Computed values

With r2SCAN, we obtain for near-interfacial V_O in an amorphous ZrO2/Al2O3 bilayer, both layers amorphous (4.1 Å from interface 2 in a-ZrO2, coordinated by 3 Zr) (remark: one site in one model; shallow levels aren't counted; a lower structure may be missing) a q(E_F = E_VBM), a-ZrO2 of 2 e and a stable charge state at the CBM of amorphous ZrO2 of 0.00 e.

With HSE06 on r2SCAN geometries, we obtain for an O atom (bonded to 1 In, 1 Ga and 2 Zn at 1.94 to 2.17 Å) in In-Ga-Zn oxide (amorphous, 3:2:1 metal atomic ratio) (non-defective cell, melt-quench realization 1) (remark: such values missed their lab check; a learned potential made the glass; the sign means little, as η is near 1) a NQCC C_Q for ¹⁷O of 3.63 MHz.

Calculations on HCl adsorbate on a hydroxylated monoclinic HfO2(001) surface with a bridging OH coverage of 7.6 per nm² (molecular adsorption, coverage 0.95 nm⁻²) with RPA@PBEsol//r2SCAN+rVV10 (remark: not checked against measurements; at best metastable, as a reacted form is lower in r2SCAN+rVV10) yield an E_ads (negative for stable adsorption) of -0.18 eV.

With B2GP-PLYP-D3(BJ)//ωB97X-D3(BJ), we obtain for the gas-phase dissociative electron attachment e⁻ + Ir(EtCp) → Ir + EtCp⁻ (remark: not checked against measurements; includes a large, rough spin-orbit shift) a thermochemical threshold E_th(0 K) of 1.42 eV.

Calculations on the reaction Me-amd* + NH3* → HMe-amd* + NH2* on Ru(0001) (HMe-amd: N,N'-dimethylacetamidine, Me-amd: N,N'-dimethylacetamidinate) with rev-vdW-DF2 yield a stretched N-H bond length in the TS geometry (bond breaking) of 1.48 Å, a forming N-H bond distance at the TS of 1.16 Å, an imaginary frequency of the transition state (magnitude, rigid slab) of 363 cm^-1, a net adsorbate charge at the transition state from Bader analysis of -0.58 e and a ΔZPE‡ (forward) of -0.11 eV.

Calculations on SiH3/Mo3Si(110) (Si-terminated) with rev-vdW-DF2 yield a minimum adsorbate–surface Si–Mo distance of 2.49 Å, a shortest Si(adsorbate)–Si(surface) bond length of 2.53 Å, a minimum adsorbate–surface H–Mo distance of 1.80 Å and a longest Si-H bond length in the adsorbate of 1.76 Å.

With r2SCAN+rVV10, we obtain for a W atom (bonded to 6 C) of intact adsorbed W(CO)6 on clean Cu(111) (coverage 1.14 × 10¹⁴ cm⁻²) (remark: at best metastable, as a reacted form is lower) a shortest W–C bond of 2.00 Å, a largest bond length d(W–C) of 2.21 Å and a height above the topmost non-hydrogen atom of the adsorbate-free surface of 2.7 Å.

Calculations on an unsupported 6-cation-layer ZrO2 (001) slab cleaved from the antipolar Pbca phase (10.1 x 5.3 x 5.1 Å reference cell for hkl, uncovered surfaces) with PBEsol in Quantum ESPRESSO on r2SCAN+rVV10 geometries (remark: not checked against measurements) yield a surface formation energy (mean of both faces) of 1.70 J m⁻².

With r2SCAN, we obtain for an O atom (bonded to 3 In; 2.56 Å from the defect) at interstitial H (charge -1; as a hydroxyl; nearest metals In at 2.4 Å, In at 2.5 Å, In at 2.8 Å, In at 2.9 Å and In at 2.9 Å) in amorphous In-Ga-Zn oxide (In:Ga:Zn = 4:1:1) (remark: such values missed their lab check; a learned potential made the glass; it may ionize in a larger cell; metals trap two of the electrons, and in HSE06 such forms are almost never as stable as charge +1; includes a lasting rearrangement of the glass) a NQCC C_Q for ¹⁷O of 4.46 MHz and a quadrupolar asymmetry of 0.66.

With HSE06+D3(BJ) + transition-state theory with a kT/h prefactor, we obtain for an O vacancy near the interface of amorphous HfO2 on monolayer MoS2 (1.1 Å into the amorphous HfO2 from interface 1, total charge +2, reaction: H in the O vacancy + H on a nearby anion → the vacancy + H2) (remark: one path at one site in one model; may include a change elsewhere in the stack; not checked against measurements) a log10 k_r (s⁻¹, ZPE-corrected, T = 125 °C) of -1.8 and a log10 k_r (s⁻¹, ZPE-corrected, T = 400 °C) of 4.4.

With r2SCAN, we obtain for a Ga atom (with a share of the trapped electrons; neighbours O at 1.89, 1.93 and 1.98 Å; nearest metal Ga at 2.59 Å; 1.46 Å from the defect) at an O vacancy (charge 0; the missing O was bonded to 1 In and 2 Ga; nearest metals Ga at 1.5 Å, Ga at 1.5 Å, In at 2.3 Å, Ga at 2.7 Å and Ga at 3.5 Å) in amorphous In-Ga-Zn oxide (In:Ga:Zn = 2:3:1) (remark: not checked against measurements; a learned potential made the glass; with the core hole its sign may differ) an initial-state gallium 1s core-electron binding energy minus its mean value in the film without defects of 0.36 eV and a change in the atom's initial-state Ga 1s binding energy on introducing the defect of 0.11 eV.

Calculations on the reaction O-H* + O-AlMe(OiPr)* → (O)2Al(OiPr)* + CH4 (later ligand exchange; following O-H* + AlMe2(OiPr) → O-AlMe(OiPr)* + CH4; the grafted Al is bonded to one O and one OH of the surface) on amorphous SiO2 surface bearing 4.1 OH groups per nm² (periodic surface cell, 1.45 nm²) with RPBE//r2SCAN+rVV10 (remark: not checked against measurements; one patch of a glass that a learned potential made) yield an energy change of reaction, final state = separated products of -0.34 eV and a reaction energy to the separated products at the best site found of -0.32 eV.

Calculations on the rearrangement of surface-bound C6 from its cyclic to its open-chain isomer on the Al-terminated (110) facet of Al3Ti (chain-C6: a chain of bare carbon atoms, ring-C6: a ring of bare carbon atoms) with rev-vdW-DF2 (remark: not checked against measurements; the surface itself rearranges) yield a surface reaction energy ΔE, each adsorbate in its own cell of -0.43 eV.

With r2SCAN+rVV10, we obtain for an m-Hf0.5Zr0.5O2 (001) slab in vacuum (P21/c, 6 cation layers) (interleaved Hf and Zr planes, top and bottom surfaces each with 2 NH3 adsorbed per 27 Å² cell) (remark: not checked against measurements; sensitive to the arrangement of H) a mean Bader charge of the cations in cation layer 1 from the higher-vacuum-level face of 2.62 e, a mean Bader charge of the cations in cation layer 2 from the higher-vacuum-level face of 2.66 e, a mean Bader charge of the cations in cation layer 3 from the higher-vacuum-level face of 2.66 e, a mean Bader charge of the cations in cation layer 4 from the higher-vacuum-level face of 2.66 e, a mean Bader charge of the cations in cation layer 5 from the higher-vacuum-level face of 2.66 e and a mean Bader charge of the cations in cation layer 6 from the higher-vacuum-level face of 2.62 e.

Calculations on the gas-phase reaction PH2(NEtMe) → PH + HNEtMe with PBE0-D3(BJ) (remark: not checked against measurements; the products need a change of spin) yield a ΔH‡ (298 K), one step of 205.3 kJ/mol and an activation entropy ΔS‡ at T = 298 K and p = 1 bar for a single step of -4 J/(mol K).

With r2SCAN+rVV10, we obtain for a 2-atom Sb cluster on W(110) (lowest flat-lying form) a shortest intracluster Sb–Sb distance of 3.12 Å, a distance to the nearest surface W atom of 2.70 Å, a net Bader charge of the cluster of -0.52 e, a cluster-projected net spin moment, Hirshfeld scheme of 0.0 μB and a cluster/support interaction energy with the isolated cluster kept at its adsorbed geometry (positive for attraction) of 7.97 eV.

Calculations on an In atom (bonded to 5 O; 2.27 Å from the defect) at an O vacancy holding one H (charge -1; as H on metal; the missing O was bonded to 1 In and 3 Zn; nearest metals Zn at 1.8 Å, Zn at 2.2 Å, In at 2.3 Å, Zn at 2.5 Å and Zn at 3.1 Å) in amorphous indium zinc oxide with an atomic In:Zn ratio of 1:5 with LAK on r2SCAN geometries (remark: such values missed their lab check, which had only other elements; a learned potential made the glass; it may ionize in a larger cell; metals trap two of the electrons, and in HSE06 such forms are almost never as stable as charge +1) yield a ¹¹⁵In nuclear quadrupole coupling constant (C_Q) of 124 MHz.

With CCSD(T)//ωB97X-D3(BJ), we obtain for F atom loss from gaseous GaFI2 to form GaI2 (remark: not checked against measurements) a bond strength (BDE, 0 K) of 5.14 eV.

With ωB97M-V/SMD//B3LYP-D4, we obtain for the second transition state in the aqueous cleavage of the Ga-As bond of GaCl2(H2O)-AsH2 (a cluster model of GaAs) by HF (3 further explicit waters, etchant at 1 mol/L, a path on which the metal first binds the new group; at this point: H transfer) a Ga-As Wiberg bond order (bond to the leaving group) of 0.83, a central Ga atomic charge (IAO) of 0.86 e and a charge of the departing As atom in the intrinsic atomic orbital basis of 0.21 e.

Calculations on the gas-phase dissociation TeMeCl → TeMe + Cl with ωB97M-V//ωB97X-D3(BJ) (remark: not checked against measurements) yield a bond strength (BDE, 0 K) of 2.60 eV.

Calculations on the aqueous oxidation of the Si-Si bond of SiH2F-SiH3 (a cluster model of silicon) by peracetic acid (3 further explicit waters, etchant at 1 mol/L, multistep oxidation) with r2SCAN-D4/SMD//B3LYP-D4 (remark: this method missed its lab check) yield a Gibbs free energy of the reactant complex relative to the separated reactants at 25 °C of 23.2 kJ/mol, a Gibbs activation energy ΔG‡ of TS1 measured from the separate reactants (2 H transfers with formation of the Si-O bond, 25 °C) of 25.6 kJ/mol, a ΔG(separated reactants → intermediate adduct) at 25 °C of 27.3 kJ/mol, a G(TS2) − G(separated reactants) at 25 °C (TS2: Si–O formation, Si–Si and O–O cleavage, 2 H transfers) of 28.0 kJ/mol and a product-complex free energy at 25 °C, referenced to the free reactants of -500.1 kJ/mol.

Calculations on an added carbon atom in amorphous Ta36Si14N50 (avg. over cells, w/o ZPE) with PBEsol on rescaled r2SCAN geometries (remark: not checked against measurements; the glass itself settled at a site, which makes this unsure; a learned potential made the glass) yield a solution energy at the most stable site (per atom, from diamond) of 0.16 eV.

Calculations on the reaction Si-O + HF → Si-F + H-O of one molecule with one Si-O bond in SiCO glass without hydrogen (carbon content 9 at.%, represented by Si42C10O64) (local geometry of one site selected for a low transition state: Si–O 1.67 Å, Si–O–Si 133°, 4 O nearest neighbours at the attacked Si, 2 Si at the leaving O) with PBE0-D3(BJ) on r2SCAN+rVV10 geometries (remark: not checked against measurements; the glass is a bond-switching model) yield a relative energy ΔE of the reactant complex (free gas + empty glass = 0) of -0.50 eV.

Calculations on hexagonal wurtzite GaN with a cation-site Be fraction of 2.08% and an anion-site O fraction of 2.08% (cell relaxed to zero stress, single Ga47BeN47O SQS, all units switched together via the layered hexagonal phase) with LDA (remark: the same calculation in r2SCAN+rVV10 missed its lab check; real films switch at far lower fields) yield a forward-switching intrinsic E_c, from the steepest gradient of the energy–polarization path of 39.5 MV/cm and an intrinsic coercive field from max. dE/dP along the path, backward switching of 39.4 MV/cm.

Calculations on the reaction MoO2Br2 → MoO2Br* + Br* at a full inhibitor layer of butanethiol (bound by BuSH → C4H9S* + ½ H2; 5.6 per nm²), less one molecule per cell, on bare TiN(100) (1.78 nm² cell, gas at 10 Pa) with transition-state theory on rev-vdW-DF2//r2SCAN+rVV10 (remark: not checked against measurements; from a constrained structure, not a true saddle; its electronic state is in doubt; the inhibitors move aside, over an unknown barrier; the reference layer relaxed to a lower form; the top may be a constrained point on the way into the layer; with estimated vibrations) yield a log10[k(400 °C)/s⁻¹] for the adsorbed precursor state reacting of 7.5.

Calculations on O_i in an Pt(111)/a-SiO2/Pt(111) stack (2.0 Å from the outermost electrode layer at interface 1, areal density 9.9×10¹³ cm⁻²) with r2SCAN (remark: one site in one model; only its sign was checked against measurements) yield a ΔΦ_e, positive for increasing effective work function of 0.32 eV.

With ωB97X-D3(BJ), we obtain for gaseous GeH2F⁻ (singlet, anion of: fluorogermyl radical) a zero-point vibrational energy (ZPVE) of 0.392 eV.

Calculations on a (0001) slab of AlN in the wurtzite structure between the IrO2 faces of shorted SrIrO3(001) electrodes (8 cation planes thick, cubic perovskite SrIrO3 strained to fit the film, single domain) with RPBE on r2SCAN+rVV10 geometries (remark: the same calculation in r2SCAN+rVV10 missed its lab check; an electrode reconstructed; an interface reacted; includes any change in the interface's bonding) yield a Δφ_Bn on switching P from pointing toward the electrode to pointing away from it of 0.46 eV.

Calculations on (N2)_i in amorphous In–Ga–Zn–O (In:Ga:Zn = 2:1:3) (relative to N2 gas with E_F at the conduction band minimum, for a void-adjacent site whose q = 0 configuration is molecular N2 with neither N metal-bound) with HISS (remark: a learned potential made the glass; not checked against measurements; without dispersion; one site in one model) yield an energy of formation for charge state 0 of 0.80 eV.

Calculations on an isolated pair of neutral Nb and Xe atoms (lowest electronic state found, spin-unrestricted) with scalar-relativistic r2SCAN yield a N_α − N_β at R = 0.35 Å of 1, a N_α − N_β at R = 0.4 Å of 1, a N_α − N_β at R = 0.45 Å of 3, a N_α − N_β at R = 0.5 Å of 5, a N_α − N_β at R = 0.6 Å of 3 and a N_α − N_β at R = 0.7 Å of 1.

Calculations on the gas-phase reaction BH2(OEt) → BH2(OH) + C2H4 with ωB97M(2)//PBE0-D3(BJ) (remark: not checked against measurements) yield a ΔH_rxn at 298 K of 65.6 kJ/mol.

With r2SCAN with HSE06 band edges, we obtain for chlorine in an interstitial position in macedonite (PbTiO3) (with the chemical potential of chlorine at 0 eV with respect to the elemental reference phase) (remark: a lower state may be missing; the guest may have taken a host atom's site; not checked against measurements) a defect formation energy at the valence band maximum (q = +1) of 1.76 eV, a defect formation energy at the valence band maximum (q = -1) of 3.82 eV and a defect formation enthalpy with the Fermi energy at midgap of 2.29 eV.